Simulation summary

Q: What does RPBE ΔSCF on r2SCAN+rVV10 geometries give for a surface Ta atom (bonded to 10 Ta, and to O of the adsorbate; 0.2 Å above the adsorbate-free surface's top heavy atom; one of 2 alike) beside intact adsorbed acetylacetone (enol) on pristine tantalum (110) substrate (surface coverage 0.81 nm⁻²) (remark: its lab check passed, but had no case like this)?
A: The core-level Ta 4f7/2 binding energy (from the Fermi level, calibrated to one measured line) is 22.24 eV and the core-level Ta 4f7/2 binding-energy shift (relative to the substrate's own line) is 0.67 eV.